Calculated properties

Q: What does PBE0-D3(BJ) give for gaseous Ge(MeCp)2?
A: The shortest Ge-C distance, centre to ligand is 2.332 Å, the largest Ge-C separation between central Ge and a ligand C is 2.728 Å, the partial charge on the central Ge from IAO population analysis is 0.58 e and the QTAIM charge on the central Ge is 0.89 e.

Task: estimate the ωB97X-D3(BJ) result for gaseous GeMe4⁺ (doublet, cation of: tetramethylgermane).
Answer: minimum center–ligand bond length r(Ge–C) 1.920 Å, longest Ge(center)–C(ligand) distance 2.355 Å, smallest C–Ge–C valence angle 98 degrees and largest C–Ge–C bond angle 118 degrees

Task: estimate the ωB97X-D3(BJ) result for gaseous GeCpCl3⁺ (doublet, cation of: trichloro(cyclopentadienyl)germane).
Answer: minimum center–ligand bond length r(Ge–C) 2.020 Å, longest Ge(center)–C(ligand) distance 3.689 Å, centre-to-ligand Ge–Cl distance 2.094 Å, smallest Cl–Ge–Cl valence angle 112 degrees, largest Cl–Ge–Cl bond angle 113 degrees and minimum chlorine–germanium–cyclopentadienyl angle 83 degrees

Task: estimate the ωB97X-D3(BJ) result for gaseous GeMe2(OMe) (name: methoxodimethylgermanium).
Answer: minimum center–ligand bond length r(Ge–C) 1.955 Å, longest Ge(center)–C(ligand) distance 1.967 Å, Ge-O internuclear distance 1.795 Å, C–Ge–C angle 112 degrees, smallest angle subtended at germanium by its carbon and oxygen neighbours 103 degrees and widest C–Ge–O angle 108 degrees